According to r2SCAN with half a core hole, an O atom (neighbours Ga at 1.90 Å (which has 4 O), In at 2.20 Å (7 O), In at 2.21 Å (6 O), In at 2.57 Å (6 O); 3.27 Å from the defect) at an O vacancy (charge 0; the missing O was bonded to 2 Ga and 1 Zn; nearest metals Ga at 1.4 Å, Zn at 1.4 Å, Ga at 2.1 Å, Zn at 3.5 Å and Zn at 3.6 Å) in amorphous InGaZnO4 quenched at 3 K/ps (1 eV line broadening, absolute energy scale set by the measured peak of ZnO) (remark: such values missed their lab check; a learned potential made the glass) has an O K-edge onset energy (σ = 0.25 Mb) of 531.64 eV, a spectral centroid E_c of the oxygen K-edge absorption in the range 528 to 548 eV of 538.35 eV, an O K-edge NEXAFS peak position (1st of 2) of 533.1 eV and an O K-edge XAS peak position (peak 2 of 2) of 538.6 eV.